## C$_{30}$H$_{24}$F$_{6}$N$_{8}$O$_{8}$S$_{2}$Zn [P$\bar{1}$]
r²SCAN+rVV10 results
electrons per atom (filled shells, N 2p): 3.6
band centre from the valence band top (filled shells, N 2p): -4.86 eV
electrons per atom (filled shells, H 1s): 0.6
band centre from the valence band top (filled shells, H 1s): -5.90 eV
electrons per atom (filled shells, S 3p): 1.4
band centre from the valence band top (filled shells, S 3p): -6.92 eV

## MnTi$_{2}$SbO$_{8}$ [Cmmm]
r²SCAN+U results
electrons per atom (filled shells, Mn 3d): 4.8
band centre from the valence band top (filled shells, Mn 3d): -3.91 eV
electrons per atom (filled shells, Ti 3d): 1.9
band centre from the valence band top (filled shells, Ti 3d): -4.17 eV
electrons per atom (filled shells, Sb 5s): 0.7
band centre from the valence band top (filled shells, Sb 5s): -9.12 eV

## Cu5InSi [P4/mmm]
r2SCAN results
electrons per atom (filled shells, Cu 3d): 9.7
band centre from the Fermi level (filled shells, Cu 3d): -3.40 eV
electrons per atom (filled shells, In 5s): 1.3
band centre from the Fermi level (filled shells, In 5s): -6.48 eV
electrons per atom (filled shells, In 5p): 2.9
band centre from the Fermi level (filled shells, In 5p): -3.51 eV

## Sr$_{8}$Mg$_{2}$Ag [C2/m]
r2SCAN results
electrons per atom (filled shells, Ag 4d): 9.9
band centre from the Fermi level (filled shells, Ag 4d): -4.78 eV

## TaNi2B2 [Cmc21]
r2SCAN results
electrons per atom (filled shells, Ta 5d): 3.9
band centre from the Fermi level (filled shells, Ta 5d): -3.41 eV
electrons per atom (filled shells, Ni 3d): 8.7
band centre from the Fermi level (filled shells, Ni 3d): -2.82 eV
electrons per atom (filled shells, B 2p): 2.8
band centre from the Fermi level (filled shells, B 2p): -4.71 eV

## Ta$_{4}$Nb$_{5}$Pd$_{2}$ [P$\bar{1}$]
r2SCAN results
electrons per atom (filled shells, Ta 5d): 4.0
band centre from the Fermi level (filled shells, Ta 5d): -1.99 eV
electrons per atom (filled shells, Nb 4d): 4.3
band centre from the Fermi level (filled shells, Nb 4d): -1.91 eV
electrons per atom (filled shells, Pd 4d): 9.1
band centre from the Fermi level (filled shells, Pd 4d): -3.74 eV

## α-quartz GeO2 [P3121]
r2SCAN results
electrons per atom (filled shells, Ge 4s): 0.5
band centre from the valence band top (filled shells, Ge 4s): -7.15 eV
electrons per atom (filled shells, Ge 4p): 0.9
band centre from the valence band top (filled shells, Ge 4p): -3.71 eV
electrons per atom (filled shells, O 2p): 5.0
band centre from the valence band top (filled shells, O 2p): -1.90 eV

## Ta$_{6}$CrAl [Pm$\bar{3}$]
r2SCAN results
electrons per atom (filled shells, Ta 5d): 4.1
band centre from the Fermi level (filled shells, Ta 5d): -1.98 eV
electrons per atom (filled shells, Cr 3d): 5.0
band centre from the Fermi level (filled shells, Cr 3d): -1.77 eV
electrons per atom (filled shells, Al 3p): 2.4
band centre from the Fermi level (filled shells, Al 3p): -2.98 eV

## LaAu$_{2}$Ga$_{2}$ [I4/mmm]
r2SCAN results
electrons per atom (filled shells, Ga 4s): 1.2
band centre from the Fermi level (filled shells, Ga 4s): -6.54 eV
electrons per atom (filled shells, Ga 4p): 2.3
band centre from the Fermi level (filled shells, Ga 4p): -3.28 eV

## CaYMn$_{2}$O$_{6}$ [Pmc2$_{1}$]
r²SCAN+U results
electrons per atom (filled shells, Y 4d): 1.1
band centre from the Fermi level (filled shells, Y 4d): -4.35 eV
electrons per atom (filled shells, Mn 3d): 4.9
band centre from the Fermi level (filled shells, Mn 3d): -4.68 eV
electrons per atom (filled shells, O 2p): 5.1
band centre from the Fermi level (filled shells, O 2p): -3.81 eV

## Fr$_{2}$NaAmBr$_{6}$ [Fm$\bar{3}$m]
r²SCAN+rVV10 results
electrons per atom (filled shells, Am 6d): 2.0
electrons per atom (filled shells, Am 5f): 6.3
band centre from the valence band top (filled shells, Am 5f): -0.74 eV
electrons per atom (filled shells, Br 4p): 5.5
band centre from the valence band top (filled shells, Br 4p): -2.00 eV

## Nb$_{14}$VRu [P4/mmm]
r2SCAN results
electrons per atom (filled shells, Nb 4d): 4.2
band centre from the Fermi level (filled shells, Nb 4d): -1.76 eV
electrons per atom (filled shells, V 3d): 3.7
band centre from the Fermi level (filled shells, V 3d): -1.39 eV
electrons per atom (filled shells, Ru 4d): 7.2
band centre from the Fermi level (filled shells, Ru 4d): -2.63 eV

## C$_{10}$H$_{12}$F$_{6}$O$_{6}$ [P2$_{1}$]
r²SCAN+rVV10 results
electrons per atom (filled shells, F 2p): 5.3
band centre from the valence band top (filled shells, F 2p): -4.93 eV

## Cs$_{4}$AgBi [C2/c]
r2SCAN results
electrons per atom (filled shells, Bi 6p): 4.7
band centre from the valence band top (filled shells, Bi 6p): -0.53 eV

## ScTaS4 [C2/m]
r²SCAN+rVV10 results
electrons per atom (filled shells, Sc 3d): 1.7
electrons per atom (filled shells, Ta 5d): 3.5
electrons per atom (filled shells, S 3p): 4.6
band centre from the valence band top (filled shells, S 3p): -2.66 eV

## LaAlSi [P-6m2]
r2SCAN results
electrons per atom (filled shells, Si 3p): 3.0
band centre from the Fermi level (filled shells, Si 3p): -3.27 eV

## Zr$_{2}$FePtBi$_{2}$ [I$\bar{4}$2d]
r2SCAN results
electrons per atom (filled shells, Zr 4d): 3.1
band centre from the valence band top (filled shells, Zr 4d): -2.12 eV
electrons per atom (filled shells, Fe 3d): 7.2
band centre from the valence band top (filled shells, Fe 3d): -0.93 eV
electrons per atom (filled shells, Pt 5d): 8.9
band centre from the valence band top (filled shells, Pt 5d): -4.08 eV

## C8H12Cl4N4S2Zn [P-1]
r²SCAN+rVV10 results
electrons per atom (filled shells, H 1s): 0.5
band centre from the valence band top (filled shells, H 1s): -6.61 eV
electrons per atom (filled shells, S 3p): 3.7
band centre from the valence band top (filled shells, S 3p): -4.02 eV
electrons per atom (filled shells, Cl 3p): 5.7
band centre from the valence band top (filled shells, Cl 3p): -1.99 eV

## VNiSi [Pnma]
r2SCAN results
electrons per atom (filled shells, V 3d): 4.0
band centre from the Fermi level (filled shells, V 3d): -1.93 eV
electrons per atom (filled shells, Ni 3d): 8.9
band centre from the Fermi level (filled shells, Ni 3d): -2.83 eV
electrons per atom (filled shells, Si 3p): 3.2
band centre from the Fermi level (filled shells, Si 3p): -4.14 eV

## LaAg$_{2}$PuO$_{2}$Se$_{2}$ [P4mm]
r2SCAN results
electrons per atom (filled shells, Se 4p): 4.8
band centre from the valence band top (filled shells, Se 4p): -3.35 eV

## Ti$_{4}$ZnSbN$_{2}$ [P$\bar{6}$m2]
r2SCAN results
electrons per atom (filled shells, Ti 3d): 2.8
band centre from the Fermi level (filled shells, Ti 3d): -2.54 eV
electrons per atom (filled shells, Zn 3d): 9.9
band centre from the Fermi level (filled shells, Zn 3d): -6.95 eV
electrons per atom (filled shells, Sb 5s): 1.6
band centre from the Fermi level (filled shells, Sb 5s): -10.54 eV

## Y$_{2}$Ag$_{3}$Al$_{5}$ [Ibam]
r2SCAN results
electrons per atom (filled shells, Y 4d): 2.1
band centre from the Fermi level (filled shells, Y 4d): -1.97 eV
electrons per atom (filled shells, Ag 4d): 9.7
band centre from the Fermi level (filled shells, Ag 4d): -5.89 eV
electrons per atom (filled shells, Al 3p): 2.4
band centre from the Fermi level (filled shells, Al 3p): -3.00 eV

## YbGa$_{6}$ [P4/nbm]
r2SCAN results
electrons per atom (filled shells, Ga 4p): 2.0
band centre from the Fermi level (filled shells, Ga 4p): -3.73 eV

## livingstonite (HgSb$_{4}$S$_{8}$)
r²SCAN+rVV10 results
electrons per atom (filled shells, Hg 5d): 9.9
band centre from the valence band top (filled shells, Hg 5d): -6.92 eV
electrons per atom (filled shells, Sb 5s): 1.9
band centre from the valence band top (filled shells, Sb 5s): -8.13 eV
electrons per atom (filled shells, Sb 5p): 2.4
electrons per atom (filled shells, S 3p): 4.6